Calculated properties

Formula & Symmetry & Case & Theory & Remark & Result \\
\hline
Co6PtNi & P-6m2 & -0.8% uniaxial strain along [0001] & DFT-PBEsol & - & cell length a 5.041 Å; unit-cell parameter c 3.999 Å; density ρ 11.46 g/cc; ⟨dNN⟩ 2.440 Å; smallest first-neighbour distance of platinum 2.518 Å; longest Pt–neighbour distance in the first coordination sphere 2.521 Å \\
SnZn2PAs & P4mm & - & DFT-PBE & - & density ρ 5.106 g/cc; ⟨dNN⟩ 2.595 Å; cell length a 4.144 Å; unit-cell parameter c 6.730 Å; average of the 9 shortest interatomic distances from the Sn site 3.115 Å \\
Sr2OF2 & Cmmm & - & DFT-PBEsol & without LO-TO splitting & highest Γ-point phonon frequency 511 cm-1 \\
t-lanthanum niobate & - & (001) in-plane biaxial strain of +2% & DFT-PBE & doubtful & direction-averaged hole mass mh (harmonic mean) 2.453 m_e \\
Fe₂Co₃Au₃ & Pmmm & - & EAM (force field) & - & bulk elastic modulus 164 GPa \\
ordered K₀.₅Li₀.₅Te & P6₃/mmc & - & PET-OMAD-S (machine-learned potential) & without LO-TO splitting & highest Γ-point phonon frequency 200 cm-1 \\
Al2Ag3In3 & P-6m2 & - & PET-MAD-S 1.6 (machine-learned potential) & without LO-TO splitting & highest Γ-point phonon frequency 232 cm-1 \\
ordered CdSe₀.₅Te₀.₅ & P-4m2 & - & bond-order (force field) & - & arithmetic mean of the Voigt and Reuss shear moduli 18.79 GPa; VRH Young's modulus 49.28 GPa; relative energy E_rel (reference: R3m structure) -8.98 meV per atom \\